Calculated properties

Compound & System & Theory & Remark & Result \\
\hline
interstitially incorporated Co in amorphous Zn$_2$SiO$_4$ & ensemble mean over amorphous models, lowest-energy site in each & r2SCAN+rVV10 on r2SCAN geometries & not checked against measurements; a learned potential made the glass; charge or spin leaves the guest in some cells; inside a band & (0/-) CTL above the VBM 3.22 eV \\
C-type Y$_2$O$_3$ & zinc on the yttrium site, charge -2, spin 1/2, on the Y site with 6 O at a mean 2.28 Å, about C1 symmetry, nucleus: Y with 6 O at 2.29 to 2.32 Å, 3.12 Å from the atom with the most spin & DD-PBE0 on HSE06 geometries & this charge is never the stable one & spin-up minus spin-down electron count in the atom's Voronoi cell 0.089 electrons \\